Calculated properties

Task: estimate the DFT-HSE06 result for the (11-20) facet of hexagonal ordered Ba0.5Ca0.5As [P-6m2, hexagonal] (14.2 Å slab).
Answer: VBM depth below vacuum 2.91 eV

Task: estimate the DFT-HSE06 result for the (010) surface of AgInZrTe3 [P21/m] (4.1 Å film).
Answer: VBM depth below vacuum 5.72 eV

Q: What does DFT-PBEsol give for the (100) facet of tetragonal Be2CaN2 [I4/mcm, tetragonal] (11.1 Å slab)?
A: The VBM depth below vacuum is 5.30 eV.

Q: What does DFT-r2SCAN give for the (100) facet of orthorhombic HgSe [Pmn21, orthorhombic] (15.8 Å slab)?
A: The VBM depth below vacuum is 5.32 eV.
When HgSe (F-43m) is measured, the ionisation energy is 5.8 eV (photoelectric threshold).

Task: estimate the DFT-PBEsol result for the (100) facet of monoclinic Sn2BaRb2Se4 [C2/m, monoclinic] (8.1 Å slab).
Answer: VBM depth below vacuum 4.78 eV

Task: estimate the TASK result for the (10-10) facet of β-Ca3N2 (7.1 Å slab).
Answer: VBM depth below vacuum 1.13 eV

Q: What does DFT-HSE06 give for the (100) facet of tetragonal BiSO [I4/mmm, tetragonal] (7.8 Å slab)?
A: The VBM depth below vacuum is 5.01 eV.

Task: estimate the DFT-HSE06 result for the (100) facet of tetragonal In2AgNaTe4 [I-42m, tetragonal] (16.0 Å slab).
Answer: VBM depth below vacuum 5.33 eV

Q: What does DFT-r2SCAN give for the (010) facet of orthorhombic GaAgS2 [Pna21, orthorhombic] (11.9 Å slab)?
A: The VBM depth below vacuum is 6.18 eV.

Q: What does HISS give for a sheet of MnCoO4 [C2/m] (3 layers) (remark: doubtful: this k-mesh is coarse for a metal)?
A: The VBM depth below vacuum is 10.09 eV.

Q: What does DFT-HSE06 give for a neutral As vacancy (V_As) in a sheet of Sb3AsS6 (cell size N_atoms = 40) (remark: doubtful)?
A: The VBM depth below vacuum is 5.57 eV.

Q: What does DFT (LDA) give for the (101) facet of tetragonal HgAg2Br4 [I-42m, tetragonal] (16.1 Å slab)?
A: The VBM depth below vacuum is 6.66 eV.

Task: estimate the DFT-r2SCAN result for the (010) facet of monoclinic ordered In0.8Al0.2P0.4Sb0.6 [Cm, monoclinic] (8.7 Å slab).
Answer: VBM depth below vacuum 5.07 eV

Task: estimate the r2SCAN+D3(BJ) result for a 2D sheet of monoclinic TiZrHfS6 [Cm, monoclinic] (1-layer).
Answer: VBM depth below vacuum 6.53 eV

Q: What does DFT-HSE06 give for a (100) film of PtSnSe (about 9 Å thick, with Si for the outermost Sn)?
A: The VBM depth below vacuum is 5.12 eV.

Q: What does DFT-r2SCAN give for the (11-20) facet of rhombohedral MnSrF6 [R-3m, rhombohedral] (10.7 Å slab)?
A: The VBM depth below vacuum is 9.02 eV.

Q: What does DFT-HSE06 give for the (010) facet of monoclinic Ga4NP2As [Cm, monoclinic] (9.3 Å slab)?
A: The VBM depth below vacuum is 5.76 eV.

Task: estimate the DFT (LDA) result for the (001) surface of TlAt [Fm-3m] (10.5 Å film).
Answer: VBM depth below vacuum 5.46 eV

Task: estimate the DFT-r2SCAN result for the (100) facet of tetragonal ordered Rb0.8K0.2F [I4/mmm, tetragonal] (3.9 Å slab).
Answer: VBM depth below vacuum 5.91 eV

Q: What does sX-LDA give for the (110) facet of orthorhombic Hg2CdSe2Te [Cmc21, orthorhombic] (19.8 Å slab)?
A: The VBM depth below vacuum is 5.87 eV.

Task: estimate the DFT (LDA) result for a neutral Zr vacancy in a sheet of ZrSHBr (48-atom cell) (remark: doubtful).
Answer: VBM depth below vacuum 5.12 eV

Q: What does DFT-PBEsol give for the (100) facet of monoclinic Al6PAs5 [C2, monoclinic] (12.0 Å slab)?
A: The VBM depth below vacuum is 5.42 eV.

Q: What does DFT-HSE06 give for the (100) facet of tetragonal MoAl2O6 [P42/mnm, tetragonal] (4.5 Å slab)?
A: The VBM depth below vacuum is 8.58 eV.

Q: What does DFT (LDA) give for a 2D sheet of monoclinic ordered SnS1.5Se0.5 [Cm, monoclinic] (number of layers: 2) (remark: doubtful)?
A: The VBM depth below vacuum is 6.64 eV.

Q: What does HISS give for the (010) facet of orthorhombic Mg3S2Se [Immm, orthorhombic] (10.6 Å slab)?
A: The VBM depth below vacuum is 5.95 eV.

Task: estimate the DFT-PBEsol result for the (100) facet of tetragonal ordered In0.8Al0.2P0.2As0.8 [I-4m2, tetragonal] (6.3 Å slab).
Answer: VBM depth below vacuum 5.01 eV

Task: estimate the r2SCAN+D3(BJ)-ATM result for the (100) surface of AlBiO4 [Cmmm] (6.5 Å film).
Answer: VBM depth below vacuum 7.50 eV

Task: estimate the optB86b-vdW result for the (110) facet of cubic AuBa2P [Fm-3m, cubic] (16.5 Å slab).
Answer: VBM depth below vacuum 3.26 eV

Task: estimate the DFT-PBEsol result for the (110) facet of vacancy-ordered double perovskite PdRb2Br6 (14.6 Å slab).
Answer: VBM depth below vacuum 6.37 eV

Q: What does HISS give for the (11-20) facet of rhombohedral ordered Hg0.75Zn0.25Se0.5Te0.5 [R3m, rhombohedral] (6.6 Å slab)?
A: The VBM depth below vacuum is 5.87 eV.

Q: What does DFT-HSE06 give for the (010) surface of HgZn2S3 [Cmc21] (10.2 Å film)?
A: The VBM depth below vacuum is 6.21 eV.

Task: estimate the DFT-HSE06 result for the (100) surface of InAl2NP2 [Imm2] (3.8 Å film).
Answer: VBM depth below vacuum 6.38 eV